Calculated properties

| Crystal | Symmetry | System | Theory | Remark | Result |
|---|---|---|---|---|---|
| splitting of Nb(CH<sub>3</sub>)<sub>3</sub>Cl<sub>2</sub>* into Nb(CH<sub>3</sub>)<sub>2</sub>Cl<sub>2</sub>* and CH<sub>3</sub>* on the silicon-terminated (10-12) face of NbSi<sub>2</sub> already carrying 7.8 adsorbed chlorine atoms per square nanometer | - | slab cell with a surface area of 1.53 nm² | rev-vdW-DF2 | this method missed its lab check on clean surfaces' barriers; the layer has a lower arrangement that the search missed; the surface itself rearranges; any barrier to entering the layer is left out; DFT didn't follow the whole path | E<sub>TS</sub> relative to the gas-phase reactant 0.09 eV |
| clean β-Ga<sub>2</sub>O<sub>3</sub>(010) | - | reaction Ga(SCH3)3* + 3 H* (on O) → Ga vacancy holding 3 H + Ga(SCH3)3(g) at a top Ga atom (originally bonded to 3 O), 1.37 nm² slab cell | HSE06-D3(BJ)//r²SCAN+rVV10 | not checked against measurements; a state may be metastable; the surface is metastable, as it has a lower form | desorption energy of the volatile etch product 4.36 eV |
| thermal ALD of CuAl2 on Al/Cu-terminated θ-CuAl2(101) from [CuCl]3, then AlH3(N(CH3)3) | - | doses: 10 Pa for 2 s then 100 Pa for 10 s, with 5 s purges | a mean-field microkinetic model on RPBE//rev-vdW-DF2 (worse than guessing on published processes) | this model missed its lab check; growth may be false or begin too cold, as the functionals may put it too far downhill; growth from the precursor alone may be false; some by-products' volatility is assumed; saturation is unsure, as dense layers rebuild the surface; unlimited, CVD-like growth from an endless supply of gas; the amount may depend on the film's assumed reach; the co-reactant alone keeps depositing its own metal | net Al growth per cycle at 100 °C 120 atoms/nm²; net Cu growth per cycle at 100 °C 63 atoms/nm² |
| Sn(CH<sub>3</sub>)<sub>4</sub> + BH<sub>3</sub> → SnH(CH<sub>3</sub>)<sub>3</sub> + BH<sub>2</sub>CH<sub>3</sub> (gas-phase ligand exchange) | - | - | r²SCAN-D4//ωB97X-D3(BJ) | not checked against measurements | H(TS) − H(separated reactants) at 298 K on the singlet (S = 0) surface 5.4 kJ/mol |
| amorphous In-Ga oxide (In:Ga = 1:5) | - | Ga atom (bonded to 4 O; 2.39 Å from the defect) at interstitial H (charge +1; as a hydroxyl; nearest metals Ga at 2.4 Å, Ga at 2.6 Å, Ga at 2.9 Å, Ga at 2.9 Å and In at 3.1 Å) | r2SCAN meta-GGA | not checked against measurements; a learned potential made the glass; includes a lasting rearrangement of the glass; without the cell's charged background, about 0.2 eV higher per unit of positive charge; with the core hole its sign may differ | Ga 1s BE shift (initial state only) vs. mean Ga BE of the defect-free film 0.10 eV; Ga 1s binding energy shift without final-state effects, relative to the same atom in the absence of the defect -0.04 eV |
| Si(100)(2×1) with H–Si–Si–H dimers after taking up 5.1 × 10¹⁴ HCl/cm² | - | recoil ejection of SiH3 from the surface, surface-normal impulse toward the vacuum on all of SiH<sub>3</sub>, linked to the slab by 1 Si–Si bond, its Si located 2.39 Å below the uppermost atom, 1.18 nm² cell at 0 K | r2SCAN meta-GGA | - | length of its Si-Si bond to the surface (before the kick) 2.35 Å; mean internal Si-H bond length of the group before the kick 1.48 Å; group Bader charge q<sub>Bader</sub> before recoil 0.10 e |
| monoclinic HfO<sub>2</sub> | P2<sub>1</sub>/c | complex of an interstitial H atom and an In atom occupying a Hf lattice site, total spin moment of 1 μB in the -1 charge state and 0 μB in the -2 charge state, with a metastable structure in the -1 charge state | r2SCAN meta-GGA | one charge is never the lowest (negative U); the pair isn't bound at some charges; the host also self-traps holes; such barriers missed their lab check, and real ones can be far lower | hole capture barrier from Marcus theory (initial charge state -2) 0.02 eV |
| the reaction AlH(N(CH3)2)2* → AlH(N(CH3)2)* + N(CH3)2* on Al-terminated Ni2Al3(10-11) | - | - | rev-vdW-DF2 | - | r(Al···N) of the scissile bond in the transition structure 2.89 Å; absolute value of the transition-state imaginary frequency, frozen slab 104 cm⁻¹; q<sub>Bader</sub>(ads) at the TS -1.23 e; zero-point energy correction to the forward activation energy -0.07 eV |